Computed values

HSE06 (partly with r2SCAN force constants) + T-matrix and Boltzmann transport run on beta-trisilicon tetranitride, P_N, 6h N site, charge +1, 1 unpaired electron, no free-carrier scattering, 1e20 defects/cm³, averaged over directions (remark: the same calculation in r2SCAN missed its lab check on dopants that give free carriers; the defect's scattering is probably a little low; leaves out scattering by the defect's spin or reorientation; this method makes the pure crystal's conductivity far too high) finished: lattice thermal conductivity κ_L at 300 K including only the force-constant perturbation of the defect = 83.2 W m-1 K-1
B2GP-PLYP-D3(BJ)//ωB97X-D3(BJ) run on gas-phase dissociative ionization e⁻ + WCl5(OMe2) → WCl4(OMe2)⁺ + Cl + 2 e⁻ (remark: not checked against measurements) finished: thermochemical threshold at 0 K = 10.17 eV
rev-vdW-DF2//r2SCAN+rVV10 run on fluorinated α-Al2O3(0001) with 15.3 F/nm², reaction Al* + F* + SiCl4(g) → AlCl* + SiFCl3(g) at a top Al atom (originally bonded to 3 O and 3 F), 1.37 nm² supercell (remark: not checked against measurements) finished: reaction energy of ligand uptake = 0.62 eV
HSE06 ΔSCF on r2SCAN+rVV10 geometries run on SiO2 (amorphous, dried, strained and exposed Si, free OH: 1.4/nm²), C atom (bonded to 3 H and Si; C-Si 1.85 Å) of intact adsorbed SiMe3(NHSiMe3), 0.69 nm⁻² coverage (remark: its lab check passed, but had no case like this; one small patch, and a learned potential made the glass; the surface is metastable, as it has a lower form) finished: E_B(C 1s) (adsorbate-free surface E_vac = 0, calibrated to one experimental line) = 289.91 eV
HSE06+rVV10 on r2SCAN+rVV10 geometries run on single Ru atom on Te-deficient freestanding monolayer 1H-MoTe2, one Te atom removed from the top surface, adatom arriving from the upper side, at its relaxed position, 62-atom periodic layer finished: HOMO energy relative to the vacuum level on the atom's side = -5.27 eV, lowest unoccupied level relative to vacuum on the atom side = -4.27 eV
DFT-PBEsol run on OH-covered monoclinic HfO2(-111) (2.3 terminal OH nm⁻², 2.3 bridging OH nm⁻²), band of the bend of OH bonded to two Hf (mixed with the Hf-O stretch of OH bonded to two Hf; the 4th highest in wavenumber of 5 such; one mode per cell) at the reacting site after the step O-HfCl3* + H2O → O-HfCl2(OH)* + HCl (earlier: HfCl4 binds at O-H and loses Cl as HCl), 1.3 nm² surface cell (remark: not checked against measurements; the product may have lower forms) finished: I_IR per cell (E ⊥ surface) = 7.3 km/mol
ωB97M-V//ωB97X-D3(BJ) run on gaseous Ti(O)H, name: hydridooxotitanium (remark: not checked against measurements; unsure, as CCSD(T) disagrees) finished: vertical ionization energy = 8.22 eV
scalar-relativistic PBE0 run on an isolated pair of neutral Ni and Cd atoms, lowest electronic state found, classical scattering by the repulsive part of the potential, by centre-of-mass energy (remark: not checked against measurements) finished: momentum-transfer cross section at 100 eV = 4.30 Å², momentum-transfer cross section at 300 eV = 2.68 Å², momentum-transfer cross section at 1000 eV = 1.44 Å², momentum-transfer cross section at 3000 eV = 0.784 Å²
rev-vdW-DF2 run on reaction Ti(N(CH3)2)(NH)* → Ti(N(CH3)2)N* + H* on N/Ti-terminated TiN(100) (remark: this method puts whole depositions too far uphill) finished: reaction energy relative to isolated adsorbed species, without coadsorbate interactions = 0.86 eV
CCSD(T)//ωB97X-D3(BJ) run on dissociative electron capture by gaseous NbH2 to give NbH⁻ and atomic hydrogen (remark: not checked against measurements; a ground state's spin is unsure) finished: thermochemical threshold at 0 K = 1.88 eV
r2SCAN+rVV10 run on substrate-free alpha-Ga2O3 film (R-3c corundum) with (0001) orientation and 6 layers of cations, orientation given for a 5.0 × 5.0 × 13.4 Å bulk cell, each surface carrying 2 adsorbed H2O per 22 Å² (remark: not checked against measurements) finished: cation layer 1 effective coordination number (layers numbered from the surface, mean of top and bottom) = 4.8, cation layer 2 effective coordination number (layers numbered from the surface, mean of top and bottom) = 5.7, cation layer 3 effective coordination number (layers numbered from the surface, mean of top and bottom) = 5.7
HSE06 + transition-state theory with r2SCAN prefactors run on amorphous InGaZnO4 with an O vacancy, quenched at a rate of 270 K/ps, sample #4, 168 atoms (remark: a learned potential made the glass; not checked against measurements; corrected for the glass's own relaxation) finished: base-10 logarithm of the defect diffusivity in cm²/s at 100 °C in the +2 charge state = -25.8, base-10 logarithm of the defect diffusivity in cm²/s at 200 °C in the +2 charge state = -20.7, base-10 logarithm of the defect diffusivity in cm²/s at 300 °C in the +2 charge state = -17.3, base-10 logarithm of the defect diffusivity in cm²/s at 400 °C in the +2 charge state = -15.0